Calculated properties

crystal & symmetry & theory & remark & result \\
\hline
rhombohedral NaAgCl6 & R-3, rhombohedral & DFT-r2SCAN & doubtful & hole conductivity effective mass (directional harmonic mean) 3.475 mₑ \\
tetragonal Zn2InPN4 & I-4, tetragonal & optB86b-vdW+U & - & hole conductivity effective mass (directional harmonic mean) 1.011 mₑ \\
MnZrF6 & R-3 & DFT-PBEsol & doubtful & hole conductivity effective mass (directional harmonic mean) 1.757 mₑ \\
monoclinic Ge3STe2 & Cm, monoclinic & DFT-PBEsol & - & hole conductivity effective mass (directional harmonic mean) 0.082 mₑ; VRH shear modulus G 30.11 GPa; Young's modulus E in the Hill approximation 73.62 GPa; VRH Poisson's ratio 0.223; aggregate compressional wave velocity V_P 3.800 km s⁻¹ \\
rhombohedral Na3PSe3S & R3m, rhombohedral & DFT-r2SCAN & - & hole conductivity effective mass (directional harmonic mean) 0.763 mₑ \\
orthorhombic ZrGeO4 & Cmmm, orthorhombic & SG4 & - & hole conductivity effective mass (directional harmonic mean) 1.708 mₑ; VRH shear modulus G 106.9 GPa; Young's modulus E in the Hill approximation 275.5 GPa; VRH Poisson's ratio 0.289; aggregate compressional wave velocity V_P 7.965 km s⁻¹ \\
cubic RaHfO3 & Pm-3m, cubic & OFR2 & doubtful & hole conductivity effective mass (directional harmonic mean) 1.321 mₑ \\
triclinic Ba4Sr2Se3Te3 & P-1, triclinic & DFT-r2SCAN & - & hole conductivity effective mass (directional harmonic mean) 0.489 mₑ; highest zone-center phonon frequency of the computed cell 131.7 cm^-1; ΔE_mix vs. R-3m Ba2SeTe and R-3m Sr2SeTe 12.74 meV/atom \\